Calculated properties

Calculations on the gas-phase ligand exchange AlF3 + Al(CH3)3 → Al(CH3)F2 + Al(CH3)2F with ωB97X-D3(BJ) yield an Al-C distance (new bond, first product) of 1.92 Å, an Al–C Mayer bond order in the first product (new bond) of 1.13, a q_Al (Hirshfeld, product 1) of 0.73 e, a d(Al–F) of the new bond in the second product of 1.67 Å, a BO_Mayer(Al–F) of the new bond in product 2 of 1.06 and a Hirshfeld charge on Al in the second product of 0.65 e.
With r2SCAN + T-matrix and Boltzmann transport, we obtain for the $\mathrm{Pb_{Al}}$ defect in AlN (charge state +1, free-carrier scattering neglected, defect concentration 1 × 10²⁰ cm⁻³) (remark: this method missed its lab check on dopants that give free carriers) an average phonon-defect scattering rate at 2 THz due to the mass difference only of 11 ns⁻¹, an average phonon-defect scattering rate at 3 THz due to the mass difference only of 250 ns⁻¹, an average phonon-defect scattering rate at 4 THz due to the mass difference only of 460 ns⁻¹, an average phonon-defect scattering rate at 6 THz due to the mass difference only of 81 ns⁻¹, an average phonon-defect scattering rate at 8 THz due to the mass difference only of 56 ns⁻¹ and an average phonon-defect scattering rate at 12 THz due to the mass difference only of 77 ns⁻¹.
With r2SCAN on r2SCAN+rVV10 geometries, we obtain for a C atom (in CH3; bonded to 3 H, and to 3 Mo of the surface) of the adsorbed product of the step NMe2* → NMe* + CH3* (earlier: NMe2 is adsorbed alone) on Mo(110) (clean surface) (coverage 0.89 × 10¹⁴ cm⁻²) (remark: the product may have lower forms) a ground-state partial charge on C from Bader analysis of -0.60 e, a Bader charge on core-ionised C, counting the hole's positive charge of -1.30 e and a ΔN$_{Bader}$ of the adsorbate (core-hole state minus ground state, overestimates charge transfer) of 0.61.
Calculations on TiI4 adsorbed on bare Ru(0001) slab (1.01 nm² surface unit cell) with r2SCAN+rVV10 yield an energy of molecular adsorption, with negative values meaning bound of -5.65 eV.
Calculations on the reaction H* + H* → H2(g) (recombinative desorption) at the two atoms of one dimer (Si-H and Si-H) on otherwise bare Si$_{0.25}$Ge$_{0.75}$(001)-2×1 surface, biaxially strained by −3.0% to match the in-plane lattice of Si (surface cell area 2.36 nm²) with RPBE//r2SCAN+rVV10 (remark: r2SCAN+rVV10 missed its lab check on barriers; one random arrangement of the alloy) yield a forward reaction barrier, E$_a$,fwd of 2.27 eV and a reverse barrier from the adsorbed products of 0.75 eV.
Calculations on interstitial H near the interface of amorphous HfO2 on monolayer WS2 (0.4 Å into the monolayer WS2 from interface 2, bonded to 1 O at charge +1, bonded to 1 Hf at charge -1) with HSE06+D3(BJ) (remark: one site in one model; this method missed its lab check) yield an effective electron correlation energy, U_eff, of the defect in charge state 0 of -3.35 eV.
Calculations on perovskite BaTiO$_3$ with 6 Ba replaced by Ca in a supercell of 8 formula units (one quasi-random supercell, stress: none, space group: P42mc, pseudocubic axes: a ≤ b ≤ c) with DFT (LDA) (remark: not checked against measurements; the perovskite cell's tilts and polarity may come from its cation order) yield a mean metal–anion–metal bridging angle between octahedra of 158.2 degrees.
With PBEsol + Boltzmann transport with a constant relaxation time, we obtain for La2B3Cl (space group P-6m2) (r2SCAN structure) (remark: the same calculation in r2SCAN missed its lab check on Hall coefficients for a constant mean free path; the mean Hall coefficient's sign depends on the scattering that is assumed) an ordinary Hall coefficient for B ∥ a and ω$_{cτ}$ ≪ 1 at 295 K (R$_H$ < 0 for electrons) of 4.03 ×10⁻¹⁰ m³/C, a normal Hall coefficient at 295 K in a weak magnetic field parallel to c (negative for n-type conduction) of 30.5 ×10⁻¹⁰ m³/C and a low-field ordinary Hall constant at 295 K, averaged over field directions (positive if hole-like) of 12.8 ×10⁻¹⁰ m³/C.